Formula & Symmetry & Functional & Result \\
\hline
La₅Se₇ & C2/m, monoclinic & r2SCAN+rVV10 & absorption cross section per particle volume (C_abs/V) for a small sphere immersed in water, 400 to 700 nm 2.1 μm²/μm³; absorption cross section per particle volume (C_abs/V) for a small sphere immersed in water, 700 to 1350 nm 3.5 μm²/μm³ \\
calcium pyroborate (Ca₂B₂O₅) & P2₁/c, monoclinic & r2SCAN shifted to the HSE06 gap & photon energy at which the direct absorption coefficient reaches 1 μm⁻¹ 7.21 eV; calculated blueshift of the absorption onset from the bandgap 0.68 eV; photon energy at which the direct absorption coefficient reaches 10 μm⁻¹ 8.12 eV; optical absorption coefficient for vertical transitions at a wavelength of 589 nm 0.00 per μm; theoretical maximum power conversion efficiency of a 0.5 μm thick solar cell from direct absorption 0.0 % \\
AuMnNa₂Br₆ & P1, triclinic & r2SCAN+U+rVV10 shifted to the HSE06 gap & RI (long-wavelength limit) 3.00; high-frequency dielectric constant 9.01; refractive index at 589 nm 1.54; Δn(λ → ∞) 1.594; birefringence at 589 nm 0.629; photon energy at which the direct absorption coefficient reaches 1 μm⁻¹ 0.68 eV \\
ZnPd₆Zr & P4/mmm, tetragonal & r2SCAN meta-GGA & ⟨ε2^inter⟩ (800–2500 nm) 24 \\
RuAgF₆ & F-43m, cubic & r2SCAN meta-GGA & energy above the convex hull 69 meV per atom; cohesive energy 3.58 eV/atom; D_calc 4.44 g/cc \\
TlCrO4F & C2/m & r2SCAN meta-GGA & volume per atom 16.4 Å³ per atom \\
Zn₃Pd₄Sc₂ & C2/m, monoclinic & r2SCAN meta-GGA & Sc-site Vzz 1.97 ×10²¹ V/m²; quadrupole asymmetry parameter for scandium 0.12; magnitude of the Sc quadrupole coupling constant 10.5 MHz; highest NQR transition frequency for Sc 2.24 MHz \\
YBaSe₂F & P4/mmm, tetragonal & r2SCAN+rVV10 & electron DOS effective mass 0.47 m₀; conduction-band effective DOS at room temperature 8.1e+18 cm⁻³; gap to the next-higher conduction band 0.32 eV; valence-band hole effective mass 0.51 m₀; hole density-of-states effective mass 0.62 m₀; 300 K effective density of valence-band states NV 1.2e+19 cm⁻³ \\